When an In atom (bonded to 4 O; to 5 O without the defect; 2.68 Å from the defect) at an O vacancy (charge +2; the missing O was bonded to 2 In and 1 Ga; nearest metals In at 2.1 Å, In at 2.7 Å, Ga at 3.0 Å, Ga at 3.0 Å and Ga at 3.2 Å) in amorphous InGaO_x (In/Ga = 1/1) is calculated with HSE06 on r2SCAN geometries (remark: such values missed their lab check, which had only other elements; a learned potential made the glass; includes a lasting rearrangement of the glass), the C_Q(¹¹⁵In) is -260 MHz.
When an In atom (bonded to 5 O; 3.05 Å from the defect) at interstitial H (charge -1; as H on metal; nearest metals Zn at 1.9 Å, In at 1.9 Å, In at 2.1 Å, In at 3.1 Å and In at 3.2 Å) in a-InGaZnO (In:Ga:Zn = 3:1:1) is calculated with HSE06 on r2SCAN geometries (remark: such values missed their lab check, which had only other elements; a learned potential made the glass; usually not the lowest form at this charge; includes a lasting rearrangement of the glass), the C_Q(¹¹⁵In) is -288 MHz.
We ran HSE06 on r2SCAN geometries on an In atom (bonded to 6 O; 3.85 Å from the defect) at an O vacancy holding one H (charge +1; as H on metal; the missing O was bonded to 4 In; nearest metals In at 2.2 Å, In at 2.2 Å, In at 2.5 Å, In at 2.6 Å and Ga at 3.6 Å) in amorphous In-Ga oxide (In:Ga = 2:1) (remark: such values missed their lab check, which had only other elements; a learned potential made the glass) and found that its C_Q(¹¹⁵In) is -100 MHz.
We ran HSE06 on r2SCAN geometries on an In atom (bonded to 6 O; 3.39 Å from the defect) at an O vacancy with one H 3.3 Å away (charge -1; as H on metal; the missing O was bonded to 3 In; the metals nearest to the vacant site are In at 1.4 Å, In at 1.9 Å, In at 2.3 Å, In at 3.1 Å and In at 3.8 Å) in amorphous In2O3 (remark: such values missed their lab check, which had only other elements; a learned potential made the glass; metals trap two of the electrons, and in HSE06 such forms are almost never as stable as charge +1) and found that its C_Q(¹¹⁵In) is 287 MHz.